We ran the study of a defect in HSE06 (with r2SCAN's lattice and size correction) on a F-on-O substitution (F(O)) in Sc2MoO6 (P4_2/mnm) and found that its distance of the deepest charge transition level from the closer band edge, calculated with HSE06 is 0.47 eV and its E_C − E_D of the dopant (HSE06) is 0.47 eV. We ran the study of a defect in HSE06 (on r2SCAN's structures) on a F-on-O substitution (F(O)) in Sr2Ti3Nb4O18 (P2_1/c) and found that its distance of the deepest charge transition level from the closer band edge, calculated with HSE06 is 0.56 eV and its E_C − E_D of the dopant (HSE06) is 0.56 eV. We ran the study of a defect in HSE06 (with r2SCAN's lattice and size correction) on a Bi-on-Mg substitution (Bi(Mg)) in olivine Mg2GeO4 and found that its distance of the deepest charge transition level from the closer band edge, calculated with HSE06 is 1.04 eV. When F on O's site in Sr2VO4Cl (Pbcm) is calculated with the study of a defect in HSE06 (on r2SCAN's structures), the distance of the deepest charge transition level from the closer band edge, calculated with HSE06 is 2.26 eV and the E_C − E_D of the dopant (HSE06) is 2.26 eV. When V on In's site in InGaN2 (I-42d) is calculated with the study of a defect in HSE06 (with r2SCAN's lattice and size correction), the distance of the deepest charge transition level from the closer band edge, calculated with HSE06 is 0.65 eV. We ran a hydrogen-like model (on r2SCAN+rVV10's band mass) on a Br-on-Te substitution (Br(Te)) in Bi2GeTe4 (R-3m) (remark: a hydrogen-like estimate) and found that its distance of the deepest charge transition level from the closer band edge, calculated with HSE06 is 0.00 eV and its Br donor level below the conduction band minimum (HSE06) is 0.00 eV. We ran the study of a defect in HSE06 (with r2SCAN's lattice and size correction) on a Ti-on-Sr substitution (Ti(Sr)) in calcium ferrite-type SrIn2O4 and found that its distance of the deepest charge transition level from the closer band edge, calculated with HSE06 is 0.89 eV. When the Al interstitial (Al(i)) in Ga2MoO6 (P4_2/mnm) is calculated with the study of a defect in HSE06 (with r2SCAN's lattice and size correction), the distance of the deepest charge transition level from the closer band edge, calculated with HSE06 is 0.13 eV. We ran a hydrogen-like model (on r2SCAN+rVV10's band mass) on a Br-on-Se substitution (Br(Se)) in SbAsSe3 (Pnma) (remark: a hydrogen-like estimate) and found that its distance of the deepest charge transition level from the closer band edge, calculated with HSE06 is 0.00 eV and its Br donor level below the conduction band minimum (HSE06) is 0.00 eV. We ran the study of a defect in HSE06 (with r2SCAN's lattice and size correction) on a Sr-on-K substitution (Sr(K)) in KBaRhH6 (F-43m) and found that its distance of the deepest charge transition level from the closer band edge, calculated with HSE06 is 0.25 eV and its E_C − E_D of the dopant (HSE06) is 0.25 eV. When Sr on Na's site in NaCaIrH6 (F-43m) is calculated with a hydrogen-like model (on r2SCAN's band mass) (remark: a hydrogen-like estimate), the distance of the deepest charge transition level from the closer band edge, calculated with HSE06 is 0.11 eV and the E_C − E_D of the dopant (HSE06) is 0.11 eV. When a Hf-on-Sb substitution (Hf(Sb)) in ScSb3Te6 (R-3m) is calculated with a hydrogen-like model (on r2SCAN+rVV10's band mass) (remark: a hydrogen-like estimate), the distance of the deepest charge transition level from the closer band edge, calculated with HSE06 is 0.00 eV and the Hf donor level below the conduction band minimum (HSE06) is 0.00 eV. We ran the study of a defect in HSE06 (with r2SCAN+rVV10's lattice and size correction) on Al on Sn's site in Bi2SnS4 (R-3m) and found that its distance of the deepest charge transition level from the closer band edge, calculated with HSE06 is 0.39 eV. When an O-on-N substitution (O(N)) in Rb2Pt(CN)4 (Imma) is calculated with the study of a defect in HSE06 (with r2SCAN+rVV10's lattice and size correction), the distance of the deepest charge transition level from the closer band edge, calculated with HSE06 is 0.83 eV and the E_C − E_D of the dopant (HSE06) is 0.83 eV. We ran a hydrogen-like model (on r2SCAN's band mass) on a Ca-on-Na substitution (Ca(Na)) in NaLaOsH6 (F-43m) (remark: a hydrogen-like estimate) and found that its distance of the deepest charge transition level from the closer band edge, calculated with HSE06 is 0.08 eV and its E_C − E_D of the dopant (HSE06) is 0.08 eV. We ran a hydrogen-like model (on r2SCAN's band mass) on O on N's site in Ga3AlN4 (Pm) (remark: a hydrogen-like estimate) and found that its distance of the deepest charge transition level from the closer band edge, calculated with HSE06 is 0.04 eV and its E_C − E_D of the dopant (HSE06) is 0.04 eV. We ran the study of a defect in HSE06 (in r2SCAN's lattice) on F on O's site in La2SnO5 (Pnma) and found that its distance of the deepest charge transition level from the closer band edge, calculated with HSE06 is 0.93 eV and its E_C − E_D of the dopant (HSE06) is 0.93 eV. When the La interstitial (La(i)) in NdSb3Se6 (P2_1/m) is calculated with the study of a defect in HSE06 (with r2SCAN+rVV10's lattice and size correction) (remark: 4f levels left out), the distance of the deepest charge transition level from the closer band edge, calculated with HSE06 is 0.11 eV. When a Sc-on-Mg substitution (Sc(Mg)) in clinoenstatite-type MgGeO3 is calculated with a hydrogen-like model (on r2SCAN's band mass) (remark: a hydrogen-like estimate), the distance of the deepest charge transition level from the closer band edge, calculated with HSE06 is 0.08 eV and the E_C − E_D of the dopant (HSE06) is 0.08 eV. We ran the study of a defect in HSE06 (with r2SCAN's lattice and size correction) on a Bi-on-Mg substitution (Bi(Mg)) in Mg2InSbN4 (Pmn2_1) and found that its distance of the deepest charge transition level from the closer band edge, calculated with HSE06 is 1.11 eV. We ran the study of a defect in HSE06 (with r2SCAN+rVV10's lattice and size correction) on a S-on-As substitution (S(As)) in Ba3SbAs (P2_1/c) and found that its distance of the deepest charge transition level from the closer band edge, calculated with HSE06 is 0.15 eV and its S donor level below the conduction band minimum (HSE06) is 0.15 eV. When V on Cd's site in Cd2OS (I-42d) is calculated with the study of a defect in HSE06 (with r2SCAN's lattice and size correction), the distance of the deepest charge transition level from the closer band edge, calculated with HSE06 is 0.38 eV. We ran the study of a defect in HSE06 (with r2SCAN's lattice and size correction) on a La-on-Ca substitution (La(Ca)) in CaTiGeO5 (C2/c) and found that its distance of the deepest charge transition level from the closer band edge, calculated with HSE06 is 0.44 eV and its E_C − E_D of the dopant (HSE06) is 0.44 eV. When Ca on Na's site in NaBaIrH6 (F-43m) is calculated with the study of a defect in HSE06 (with r2SCAN's lattice and size correction), the distance of the deepest charge transition level from the closer band edge, calculated with HSE06 is 0.21 eV and the E_C − E_D of the dopant (HSE06) is 0.21 eV.